Calculated properties

At the r²SCAN level, tetragonal MgRhPt6 (No. 123) (remark: metallic, and in good metals electrons carry most of the heat) shows a bulk/shear modulus ratio of 2.65, a v_l of 4.40 km s⁻¹, a transverse elastic wave velocity v_t of 2.20 km s⁻¹, a mean sound velocity v_m of 2.47 km s⁻¹, a T_D of 298 K and a κ_ph,min of 0.80 W/mK.
At the r²SCAN level, orthorhombic Hf3MnB7 (No. 63) shows a ρλ along the worst axis of 26.3 ×10⁻¹⁶ Ω m² and a current spin polarisation P of 2 %.